Simulation summary

CsBiZnTe3 (space group Cmcm, #63) by r2SCAN+rVV10 → root mean square displacement (RMSD) of Zn along the crystallographic a axis at 298 K 0.129 angstrom, rms displacement u_rms of Zn along [010] at T = 298 K 0.144 angstrom, root mean square atomic displacement (Zn, ∥ c, 298 K) 0.118 angstrom, root mean square displacement (RMSD) of Te along the crystallographic a axis at 298 K 0.114 angstrom, rms displacement u_rms of Te along [010] at T = 298 K 0.124 angstrom, root mean square atomic displacement (Te, ∥ c, 298 K) 0.117 angstrom
Ba2Mn2O5 (space group Pbam, #55) by r2SCAN+U (remark: without LO-TO splitting) → highest-frequency Γ mode without LO–TO splitting 608 cm⁻¹
Sr3Se2S (space group P-3m1, #164) by r2SCAN+rVV10 and r2SCAN → Fröhlich coupling constant α for electrons 1.72, electron-polaron binding energy Eb 51 meV, conduction-band polaron mass 0.57 mₑ, hole–LO-phonon Fröhlich coupling αh 2.17, polaron binding energy for holes 65 meV, hole effective mass including the polaron correction 1.2 mₑ
Ho3GaO6 (space group Cmc21) by DFT-r2SCAN → root mean square displacement (RMSD) of Ho along the crystallographic a axis at 298 K 0.062 angstrom, rms displacement u_rms of Ho along [010] at T = 298 K 0.064 angstrom, root mean square atomic displacement (Ho, ∥ c, 298 K) 0.061 angstrom, root mean square displacement (RMSD) of Ga along the crystallographic a axis at 298 K 0.073 angstrom, rms displacement u_rms of Ga along [010] at T = 298 K 0.066 angstrom, root mean square atomic displacement (Ga, ∥ c, 298 K) 0.057 angstrom
Zr2InC MAX phase (space group P63/mmc) by DFT-r2SCAN → lattice vibrational free energy at 50 K 47 meV per atom, lattice vibrational free energy at 100 K 45 meV per atom, lattice vibrational free energy at 200 K 30 meV per atom, lattice vibrational free energy at 298 K 6 meV per atom, lattice vibrational free energy at 600 K -107 meV per atom, lattice vibrational free energy at 1000 K -315 meV per atom
β-CoSO4, at 300 K by r2SCAN+U → cubic anharmonicity of the forces at classical thermal amplitudes as a percentage of the harmonic term 13, Γ_4ph as a percentage of Γ_total for heat-carrying phonons 13, off-diagonal contribution to lattice thermal conductivity in percent 14
SrAc2H4S2 (space group I4/mmm, #139) by DFT-r2SCAN → rms vibrational amplitude of strontium along a single axis at T = 0 K 0.043 angstrom, rms vibrational amplitude of actinium along a single axis at T = 0 K 0.030 angstrom, rms vibrational amplitude of hydrogen along a single axis at T = 0 K 0.148 angstrom, rms vibrational amplitude of sulfur along a single axis at T = 0 K 0.052 angstrom
Ba3Ca2Si2N6 (space group C2/c, #15) by DFT-r2SCAN → V/N 17.2 Å³ per atom
alpha-Tb2S3, at 600 K by DFT-r2SCAN → median phonon MFP for thermal transport 12 nm, median phonon group velocity (heat-carrying modes) 2.4 km/s, median phonon scattering time for heat-carrying modes 5.0 ps
MgAl2Te3Se (space group P1, #1) by r2SCAN+rVV10 → lattice vibrational free energy at 50 K 32 meV per atom, lattice vibrational free energy at 100 K 27 meV per atom, lattice vibrational free energy at 200 K 5 meV per atom, lattice vibrational free energy at 298 K -27 meV per atom, lattice vibrational free energy at 600 K -168 meV per atom, lattice vibrational free energy at 1000 K -413 meV per atom
ordered CdTe0.75Se0.25 (space group R3m, #160), at 300 K by r2SCAN+rVV10 → frequency below which phonons contribute 50% of κL 25 cm⁻¹, frequency below which phonons contribute 90% of κL 58 cm⁻¹
YZnGa (space group P6_3/mmc, #194) by DFT-r2SCAN (remark: has imaginary modes) → most imaginary phonon frequency -98 cm⁻¹, largest phonon frequency in the Brillouin zone 240 cm⁻¹
LuWO4 (space group P2/c, #13) by r2SCAN+U → rms vibrational amplitude of lutetium along a single axis at T = 298 K 0.063 angstrom, rms vibrational amplitude of tungsten along a single axis at T = 298 K 0.055 angstrom, rms vibrational amplitude of oxygen along a single axis at T = 298 K 0.076 angstrom
C6H5NO7PbS (space group P-1, #2), hole-type charge carriers by HSE06 + spin-orbit coupling → Seebeck coefficient (1e+18 cm⁻³ doping, 900 K) 716 μV K⁻¹, Seebeck coefficient (1e+19 cm⁻³ doping, 900 K) 518 μV K⁻¹, Seebeck coefficient (1e+20 cm⁻³ doping, 900 K) 319 μV K⁻¹, Seebeck coefficient (1e+21 cm⁻³ doping, 900 K) 116 μV K⁻¹
BaNdCuO2(BO3) (space group P4bm, #100) by r2SCAN and HSE06 → stiffness matrix element C11 267 GPa, stiffness matrix element C12 94.2 GPa, stiffness matrix element C13 58.9 GPa, stiffness matrix element C33 158 GPa, stiffness matrix element C44 47.7 GPa, stiffness matrix element C66 74.2 GPa
pyrochlore Gd2Ru2O7 by DFT-r2SCAN → average linear TEC at T = 1000 K 9.2 ppm/K, average linear TEC at T = 1300 K 9.3 ppm/K